Simulation summary

- NbW$_5$Ta$_6$ (Immm, #71), -1% isotropic strain within the (001) plane: N12 density of states within about 0.4 eV of the Fermi energy 0.878 states/eV per atom